Within PBEsol, a substitutional boron dopant in Ta (space group #229) (remark: not checked against measurements) is found to have a defect formation energy relative to the lowest-energy B site of 1.72 eV.
Within RPBE, off-center B_Rh in Rh (space group #225) (remark: not checked against measurements) is found to have a defect formation energy relative to the lowest-energy B site of 1.28 eV.
Within PBEsol, interstitial B in W (space group Im-3m) (remark: not checked against measurements) is found to have a defect formation energy relative to the lowest-energy B site of 0.00 eV.
Off-center B on Rh's site in RhSi (space group Pnma) was studied in r²SCAN (remark: not checked against measurements), where its relative formation energy of B (most stable site = 0) under extreme Rh-rich conditions, at which a native defect forms at no energy cost equals 5.09 eV, its relative formation energy of B (most stable site = 0) under extreme Si-rich conditions, at which a native defect forms at no energy cost equals 0.23 eV and its defect formation energy relative to the lowest-energy B site, with chemical potentials halfway between their extremes equals 1.99 eV.
Within r²SCAN, a boron interstitial in CuAl2 (space group #140) (remark: not checked against measurements) is found to have a relative formation energy of B (most stable site = 0) under extreme Cu-rich conditions, at which a native defect forms at no energy cost of 0.00 eV, a relative formation energy of B (most stable site = 0) under extreme Al-rich conditions, at which a native defect forms at no energy cost of 0.20 eV and a defect formation energy relative to the lowest-energy B site, with chemical potentials halfway between their extremes of 0.00 eV.
Within PBEsol, a boron interstitial in PtSi (space group #62) (remark: not checked against measurements; the crystal distorts easily, so it may depend on the cell; a host atom left its site as it relaxed) is found to have a relative formation energy of B (most stable site = 0) under extreme Pt-rich conditions, at which a native defect forms at no energy cost of 2.20 eV, a relative formation energy of B (most stable site = 0) under extreme Si-rich conditions, at which a native defect forms at no energy cost of 1.89 eV and a defect formation energy relative to the lowest-energy B site, with chemical potentials halfway between their extremes of 1.72 eV.
Boron substituting for aluminum in RuAl (space group #221) was studied in PBEsol (remark: not checked against measurements), where its relative formation energy of B (most stable site = 0) under extreme Ru-rich conditions, at which a native defect forms at no energy cost equals 0.00 eV, its relative formation energy of B (most stable site = 0) under extreme Al-rich conditions, at which a native defect forms at no energy cost equals 0.54 eV and its defect formation energy relative to the lowest-energy B site, with chemical potentials halfway between their extremes equals 0.00 eV.